A neutral Ca vacancy in CaF2 (space group Fm-3m) (24-atom cell, F-rich) was studied in DFT (PBEsol), where its E<sub>form</sub> equals 2.09 eV.
A neutral Zr vacancy (next to 6 N) in HfZr<sub>2</sub>CN<sub>2</sub> (space group P3m1, trigonal) (vs. pure elements, 24 atoms/cell) was studied in BLYP (remark: doubtful: it includes the strain energy of another functional's geometry), where its E<sub>form</sub> equals 2.26 eV.
A neutral Al vacancy in Ti<sub>2</sub>AlN (space group Cmcm, orthorhombic) (biaxially strained by -0.5% in the (10-10) plane (ordered-cell indices), supercell of 32 atoms, chemical potentials of the pure elements) was studied in DFT (PBEsol), where its E<sub>form</sub> equals 3.26 eV.
Within DFT (PBEsol), a neutral Zr-on-Hf antisite in Zr2HfSiO8 (space group Cmmm) (48-atom cell, from the pure elements) (remark: doubtful: it includes the strain energy of another functional's geometry) is found to have an E<sub>form</sub> of 0.35 eV.
A neutral S vacancy (next to 3 Mo) in TiMoS<sub>4</sub> (space group P-6m2, hexagonal) (vs. pure elements, 24 atoms/cell) was studied in rev-vdW-DF2, where its E<sub>form</sub> equals 3.46 eV.
Within DFT-LDA, a neutral Te vacancy (next to 4 Mg) in MgCdZnTe<sub>3</sub> (space group P3m1, trigonal) (vs. pure elements, 48 atoms/cell) (remark: doubtful: it includes the strain energy of another functional's geometry) is found to have an E<sub>form</sub> of 3.74 eV.
A neutral Te vacancy in HfMoS<sub>3</sub>Te (space group P3m1, trigonal) (vs. pure elements, 24 atoms/cell) was studied in DFT (PBE) (remark: doubtful: it includes the strain energy of another functional's geometry), where its E<sub>form</sub> equals 2.23 eV.
Within PET-OMat-S (machine-learned potential), a neutral As interstitial in zinc-blende GaAs (space group F-43m, cubic) (As-rich limit, 32-atom supercell) is found to have an E<sub>form</sub> of 3.16 eV.
Within r2SCAN meta-GGA, a neutral W vacancy in HfW2Ti5C8 (space group C2/m) (32-atom cell, from the pure elements) is found to have an E<sub>form</sub> of 4.13 eV.
Within DFT (PBEsol), a neutral Sn vacancy in Sn<sub>2</sub>Si<sub>3</sub>Ge<sub>5</sub> (space group I-4m2, tetragonal) (vs. pure elements, 30 atoms/cell) is found to have an E<sub>form</sub> of 2.11 eV.
A neutral S vacancy (site 3 of 3) in NbWS<sub>3</sub>Te (space group P3m1, trigonal) (vs. pure elements, 24 atoms/cell) was studied in rev-vdW-DF2 (remark: doubtful: it includes the strain energy of another functional's geometry), where its E<sub>form</sub> equals 3.86 eV.
Within AM05, a neutral O vacancy in ilmenite-type ZnTiO<sub>3</sub> (space group R-3, rhombohedral) (vs. pure elements, 40 atoms/cell) (remark: doubtful: it includes the strain energy of another functional's geometry) is found to have an E<sub>form</sub> of 5.14 eV.
A neutral S vacancy (site 3 of 3) in LiTi<sub>3</sub>S<sub>6</sub> (space group P-3m1, trigonal) (vs. pure elements, 40 atoms/cell) was studied in DFT-LDA (remark: doubtful: it includes the strain energy of another functional's geometry), where its E<sub>form</sub> equals 3.71 eV.
Neutral antisite In on the Ga sublattice (site 3 of 3) in InGaSb<sub>2</sub> (space group P3m1, trigonal) (vs. pure elements, 36 atoms/cell) was studied in DFT-LDA, where its E<sub>form</sub> equals 0.01 eV.
A neutral Sr vacancy in SrAl<sub>2</sub>Si<sub>2</sub> (space group P-3m1, trigonal) (vs. pure elements, 30 atoms/cell) was studied in DFT (PBEsol), where its E<sub>form</sub> equals 3.58 eV.
A neutral W vacancy in WGeSi (space group Cmcm, orthorhombic) (vs. pure elements, 36 atoms/cell) was studied in DFT (PBEsol), where its E<sub>form</sub> equals 2.17 eV.